SiMe3Cl adsorbed on AlN(10-10), with one NH2 on each top Al and one H on each top N (molecularly adsorbed at 1.08 per nm²) was studied in RPBE-D3//r2SCAN+rVV10 (remark: not checked against measurements), where its E_slab+ads − E_slab − E_ads,free equals -0.45 eV.
Within ωB97M-V//r2SCAN+rVV10, WCl5 adsorbed on a bare GaAs(110) slab (molecularly adsorbed at 0.74 per nm²) (remark: the same calculation in r2SCAN+rVV10 missed its lab check) is found to have an E_slab+ads − E_slab − E_ads,free of -1.74 eV.
CH3 adsorbed on the Si-terminated NbSi2(10-12) surface pre-covered by 5.2 I nm⁻² (in-plane cell area 1.53 nm²) was studied in rev-vdW-DF2 (remark: this method missed its lab check on clean surfaces), where its chemisorption or physisorption energy (negative if bound) equals -2.58 eV and its change in adsorption energy relative to the clean surface (positive = weaker binding) equals -0.03 eV.
Within optB88-vdW//rev-vdW-DF2, Si2H6* on Si-terminated C54-TiSi2(111) precovered by I* at 5.9 nm⁻² (in-plane cell area 1.36 nm²) (remark: the same calculation in rev-vdW-DF2 missed its lab check on clean surfaces; the layer has a lower arrangement that the search missed) is found to have a chemisorption or physisorption energy (negative if bound) of -0.50 eV.
SiH2F2 adsorbed on Si-terminated Mo5Si3(110) was studied in r2SCAN+rVV10//rev-vdW-DF2 (remark: the same calculation in rev-vdW-DF2 missed its lab check), where its chemisorption or physisorption energy (negative if bound) equals -1.39 eV and its ΔE_form with HF, SiH4 and H2 gases as the energy reference equals -3.99 eV.
Within r2SCAN+rVV10//rev-vdW-DF2, Mo(PF3)6 on the Si-terminated tetragonal MoSi2(112) surface at an initial Mo coverage of 19.4 atoms/nm² (in-plane cell area 1.65 nm²) (remark: the same calculation in rev-vdW-DF2 missed its lab check on clean surfaces) is found to have a chemisorption or physisorption energy (negative if bound) of -1.20 eV.
Within optB88-vdW//rev-vdW-DF2, Ni(Me-amd)2 adsorbed on Ni/Si-terminated NiSi(111) precovered with 3.9 CH3 per nm² (1.54 nm² cell, Me-amd: N,N'-dimethylacetamidinate) (remark: the same calculation in rev-vdW-DF2 missed its lab check on clean surfaces; the layer rearranges into a higher form than its reference, and a lower one may exist) is found to have a chemisorption or physisorption energy (negative if bound) of -3.40 eV and a change in adsorption energy relative to the clean surface (positive = weaker binding) of 1.57 eV.
AlH2Cl adsorbed on RuAl(110) exposing both Al and Ru atoms was studied in optB88-vdW//rev-vdW-DF2 (remark: the same calculation in rev-vdW-DF2 missed its lab check), where its chemisorption or physisorption energy (negative if bound) equals -3.66 eV and its formation energy w.r.t. Al(s) + HCl(g) + H2(g) equals -4.05 eV.
CH3OH on Ru(0001) with 2.9 preadsorbed CH2CHCH2 per nm² (in-plane cell area 1.02 nm²) was studied in optB88-vdW//rev-vdW-DF2 (remark: the same calculation in rev-vdW-DF2 missed its lab check on clean surfaces), where its chemisorption or physisorption energy (negative if bound) equals -0.64 eV.
adsorbed PH3 on Cu(100) with a c(2×2) Cl overlayer at 0.5 ML coverage in four-fold hollow sites (molecularly adsorbed at 0.99 per nm²) was studied in r2SCAN+rVV10 (remark: not checked against measurements), where its E_slab+ads − E_slab − E_ads,free equals -0.17 eV.
Ta(NtBu)(NEt2)3 adsorbed on Ge(100)-(2×1), with one OH and one H on each dimer, and every OH on the same side of the row (molecularly adsorbed at 0.39 per nm²) was studied in RPBE-D3//r2SCAN+rVV10 (remark: not checked against measurements; at best metastable, as a reacted form is lower in r2SCAN+rVV10), where its E_slab+ads − E_slab − E_ads,free equals -0.98 eV.
SiH4 on Si-terminated CoSi2(111) with a preadsorbed PF3 density of 1.8 × 10¹⁴ cm⁻² (in-plane cell area 1.12 nm²) was studied in rev-vdW-DF2 (remark: this method missed its lab check on clean surfaces), where its chemisorption or physisorption energy (negative if bound) equals -0.25 eV and its change in adsorption energy relative to the clean surface (positive = weaker binding) equals -0.04 eV.
Within RPBE//rev-vdW-DF2, CH3NCH2 adsorbed on Al-terminated NiAl(100) (remark: the same calculation in rev-vdW-DF2 missed its lab check) is found to have a chemisorption or physisorption energy (negative if bound) of -1.84 eV and a ΔE_form with CH4, NH3 and H2 gases as the energy reference of 1.48 eV.
Within rev-vdW-DF2//r2SCAN+rVV10, MoCl5 adsorbed on hydroxylated wurtzite ZnO(0001), with 5.6 bridging OH per nm² (coverage 0.92 per nm², intact) (remark: not checked against measurements; partly dissociated, with a bond stretched by over 18%; the slab has an unscreened polarization field; at best metastable, as a reacted form is lower in r2SCAN+rVV10; a bond of the surface opens) is found to have an E_slab+ads − E_slab − E_ads,free of -4.34 eV.
Within optB88-vdW//rev-vdW-DF2, NO adsorbed on the (110) face of molybdenum with an existing adlayer of 2.3 acac/nm² (1.75 nm² cell, acac: acetylacetonate) (remark: the same calculation in rev-vdW-DF2 missed its lab check on clean surfaces; the layer has a lower arrangement that the search missed) is found to have a chemisorption or physisorption energy (negative if bound) of -3.58 eV.
SiH2Cl2 on Si-terminated IrSi(011) (cell axes b < a < c) pre-covered with 8.9 Cl/nm² (in-plane cell area 1.57 nm²) was studied in optB88-vdW//rev-vdW-DF2 (remark: the same calculation in rev-vdW-DF2 missed its lab check on clean surfaces), where its chemisorption or physisorption energy (negative if bound) equals -0.43 eV.
Within r2SCAN+rVV10//rev-vdW-DF2, CH3* on PF3-precovered Ni-terminated δ-Ni2Si(100) (cell axes ordered b < a < c, 2.9 PF3 per nm²) (in-plane cell area 1.05 nm²) (remark: the same calculation in rev-vdW-DF2 missed its lab check on clean surfaces) is found to have a chemisorption or physisorption energy (negative if bound) of -2.28 eV and a change in adsorption energy relative to the clean surface (positive = weaker binding) of -0.13 eV.
CH4 adsorbate on a clean amorphous HfO2 substrate (molecularly adsorbed at 0.84 per nm²) was studied in rev-vdW-DF2//r2SCAN+rVV10 (remark: not checked against measurements; one small patch, and a learned potential made the glass), where its E_slab+ads − E_slab − E_ads,free equals -0.35 eV.
Within r2SCAN+rVV10//rev-vdW-DF2, atomic I adsorbed on Si-terminated tetragonal WSi2(112) precovered with 4.0 N(CH3)2 per nm² (in-plane cell area 1.24 nm²) (remark: the same calculation in rev-vdW-DF2 missed its lab check on clean surfaces) is found to have a chemisorption or physisorption energy (negative if bound) of -2.63 eV and a change in adsorption energy relative to the clean surface (positive = weaker binding) of 0.21 eV.
Within rev-vdW-DF2, O3 adsorbed on Ir(111) precovered with 2.5 Me-amd per nm² (1.61 nm² cell, Me-amd: N,N'-dimethylacetamidinate) (remark: this method missed its lab check on clean surfaces; includes a transfer of charge that depends on the cell, and is probably overstated; an adsorbed state may be short-lived; only a state on top of the layer, and a chemisorbed one may have been missed; it may split as it lands) is found to have a chemisorption or physisorption energy (negative if bound) of -1.20 eV.
Ru(EtCp)2 adsorbed on chlorinated rutile TiO2(110), with 2.6 terminal Cl and 2.6 bridging Cl per nm² (molecularly adsorbed at 0.87 per nm²) was studied in rev-vdW-DF2//r2SCAN+rVV10 (remark: not checked against measurements; its spin isn't that in which it was relaxed; the gap nearly closes, so it's sensitive to the cell and method; depends on the slab's thickness), where its E_slab+ads − E_slab − E_ads,free equals -1.03 eV.
O2 adsorbed on Rh(211) precovered with 1.7 (EtCp) per nm² (1.78 nm² cell) was studied in rev-vdW-DF2 (remark: this method missed its lab check on clean surfaces; it may split as it lands), where its chemisorption or physisorption energy (negative if bound) equals -2.34 eV.
SiCl4 adsorbed on Si-terminated Mo3Si(110) precovered with 5.9 Si per nm² (1.35 nm² cell) was studied in rev-vdW-DF2 (remark: this method missed its lab check on clean surfaces), where its chemisorption or physisorption energy (negative if bound) equals -0.41 eV and its change in adsorption energy relative to the clean surface (positive = weaker binding) equals 0.02 eV.
CHF3 adsorbed on a free monolayer of WS2 (coverage 0.72 per nm², intact) was studied in RPBE-D3//r2SCAN+rVV10 (remark: not checked against measurements), where its E_slab+ads − E_slab − E_ads,free equals -0.16 eV.